r2SCAN run on CdHgAs4 in F222 finished: volumetric mass density = 6.583 g/cc, mean nearest-neighbour distance = 2.536 Å, mean interatomic distance between cadmium and its 4 nearest neighbouring atoms = 2.736 Å, mean interatomic distance between mercury and its 4 nearest neighbouring atoms = 2.740 Å
HSE06 run on orthorhombic Sc5AgSe4S4 in Imm2 finished: volumetric mass density = 3.903 g/cc, mean nearest-neighbour distance = 2.536 Å, lattice constant a = 7.738 Å, b = 7.829 Å, length of lattice vector c = 10.91 Å, mean interatomic distance between sulfur and its 4 nearest neighbouring atoms = 2.576 Å
HSE06 run on triclinic Cu4In2Al2S6TeSe in P1 finished: volumetric mass density = 4.544 g/cc, mean nearest-neighbour distance = 2.340 Å, lattice constant a = 6.753 Å, b = 6.816 Å, length of lattice vector c = 7.863 Å, mean interatomic distance between selenium and its 4 nearest neighbouring atoms = 2.487 Å
HSE06+D3 run on monoclinic In2S5 in C2/m finished: volumetric mass density = 3.720 g/cc, mean nearest-neighbour distance = 2.424 Å, lattice constant a = 12.53 Å, b = 3.690 Å, length of lattice vector c = 9.172 Å, β (conventional cell) = 124.8 deg
r2SCAN run on monoclinic Ti3Ni2AgAl15 in Cm finished: volumetric mass density = 3.936 g/cc, mean nearest-neighbour distance = 2.667 Å, lattice constant a = 4.980 Å, b = 8.628 Å, length of lattice vector c = 15.28 Å, β (conventional cell) = 96.29 deg
HSE06 run on RbTl2ClBr2 in Cm finished: volumetric mass density = 4.992 g/cc, mean nearest-neighbour distance = 3.326 Å, lattice constant a = 24.74 Å, b = 4.768 Å, length of lattice vector c = 8.251 Å, β (conventional cell) = 109.5 deg
PBEsol run on hexagonal U2ReAl3 in P63/mmc finished: volumetric mass density = 11.62 g/cc, mean nearest-neighbour distance = 2.755 Å, lattice constant a = 5.196 Å, length of lattice vector c = 9.083 Å, mean interatomic distance between rhenium and its 6 nearest neighbouring atoms = 2.718 Å
r2SCAN run on monoclinic CoNiAuAgSn4 in Cm finished: volumetric mass density = 9.542 g/cc, mean nearest-neighbour distance = 2.605 Å, lattice constant a = 12.82 Å, b = 4.110 Å, length of lattice vector c = 7.133 Å, β (conventional cell) = 123.8 deg
HSE06 run on BaSr2PbO5 in P-42m finished: volumetric mass density = 5.697 g/cc, mean nearest-neighbour distance = 2.299 Å, lattice constant a = 5.512 Å, length of lattice vector c = 5.754 Å, mean interatomic distance between barium and its 6 nearest neighbouring atoms = 2.713 Å, mean interatomic distance between strontium and its 6 nearest neighbouring atoms = 2.617 Å
HSE06 run on monoclinic CsRbAg2S6 in C2 finished: volumetric mass density = 3.419 g/cc, mean nearest-neighbour distance = 2.409 Å, lattice constant a = 6.277 Å, b = 13.39 Å, length of lattice vector c = 7.655 Å, β (conventional cell) = 109.0 deg
PBEsol run on orthorhombic Zr2Fe8SiGe3 in Amm2 finished: volumetric mass density = 8.133 g/cc, mean nearest-neighbour distance = 2.376 Å, lattice constant a = 3.734 Å, b = 9.748 Å, length of lattice vector c = 9.819 Å, mean interatomic distance between silicon and its 6 nearest neighbouring atoms = 2.312 Å
HSE06 run on monoclinic AuRhGeSeS3 in C2/m finished: volumetric mass density = 6.826 g/cc, mean nearest-neighbour distance = 2.392 Å, lattice constant a = 12.41 Å, b = 7.262 Å, length of lattice vector c = 7.274 Å, β (conventional cell) = 125.6 deg